DFT results

| Compound | Symmetry | Case | Method | Remark | Result |
|---|---|---|---|---|---|
| O6 Sc3 Y1 | Ia-3 | Zr on the Y site | r²SCAN with HSE06 band edges | - | ε(0/+) − Ev 4.83 eV; donor ionization energy (0/+) 0.58 eV |
| Cu1 Dy3 Ge1 Se7 | P63 | Dy vacancy defect, in the growth environment that most promotes this defect | r²SCAN with HSE06 band edges | further charges may be stable | formation energy for EF in the middle of the band gap 1.61 eV |
| C14 YMg2 | P63/mmc | (10-10) surface, ending in half a plane of Mg over 2 Mg and Y2Mg | DFT-r2SCAN | - | surface energy γ 1.00 J m-2 |
| β-gallium oxide | - | Ti on the Ga site neighboring Ca on the Ga site | PBE0 | - | binding energy Eb (Ca(Ga)⁰ + Ti(Ga)⁺ → (Ca(Ga)–Ti(Ga))⁺, isolated defects minus complex) 0.42 eV; binding energy Eb (Ca(Ga)⁻ + Ti(Ga)⁺ → (Ca(Ga)–Ti(Ga))⁰, isolated defects minus complex) 0.70 eV |
| chalcopyrite BeSnAs2(001) slab | - | terminated by a half layer of As, with BeSn beneath | DFT-r2SCAN | - | lowest empty surface level below the bottom of the conduction band 0.47 eV; direction-averaged surface stress (tensile positive) 0.9 N/m |
| Bi2 Ca1 Mg2 | P-3m1 | H at an interstitial site, in the growth environment that most promotes this defect | r²SCAN+rVV10 with HSE06 band edges | further charges may be stable | formation energy at the VBM for charge state +1 1.76 eV; formation energy at the VBM for charge state -1 1.95 eV |
| Mg5SeS4 | I4/mmm | (112) surface, ending in half a plane of MgSe over MgS | DFT-r2SCAN | - | direction-averaged surface stress (tensile positive) 1.0 N/m |
| LiMn2O4 (lithium manganese oxide) | C2/m | (110)-oriented surface, Li-terminated, with 3 O beneath, from the bulk band edges | DFT-HSE06 | - | electron affinity 4.66 eV |